First-principles data

monoclinic Nb2PdS4Se2 (C2/m) | HSE06 | calculated band gap 0.11 eV